{"formula": "Sr₂MgH₆", "sg": "P-3m1, no. 164", "xc": "DFT-HSE06", "calculated least direct gap [eV]": 4.15, "calculated band gap with spin-orbit coupling [eV]": 3.72}
{"formula": "La₆Sn₃N₂", "sg": "I4/mmm, no. 139", "xc": "DFT-r2SCAN", "formation energy [eV per atom]": -1.2}
{"formula": "KIn₅Se₈", "sg": "C2/m, no. 12", "xc": "r2SCAN+rVV10", "shear modulus [GPa]": 17, "Young's modulus [GPa]": 45}
{"formula": "Li₈YMg₄₈Sc₇O₆₄", "sg": "I4/mmm, no. 139", "xc": "DFT-HSE06", "calculated band gap with spin-orbit coupling [eV]": 6.13}
{"formula": "Zr₂PbC MAX phase", "case": "(10-12) surface plane", "xc": "DFT-r2SCAN", "work function [eV]": 3.3}
{"formula": "Ga2GeS", "sg": "I-42d", "xc": "r2SCAN+rVV10", "elongation of the equilibrium shape": 1.13, "flatness of the equilibrium shape": 1, "share of the equilibrium shape on its main form of face [%]": 38, "mean surface energy of the equilibrium shape [J/m²]": 0.85, "formation energy of a 5 nm particle [eV per atom]": -0.227, "sphericity of the equilibrium shape": 0.95}
{"formula": "La₂Zn₆Ge₃", "sg": "P-62m, no. 189", "xc": "DFT-r2SCAN", "formation energy [eV per atom]": -0.5}
{"formula": "delafossite LuAgO2", "sg": "R-3m", "case": "neutral O vacancy, O-rich", "xc": "DFT-r2SCAN", "formation energy [eV]": 4.7}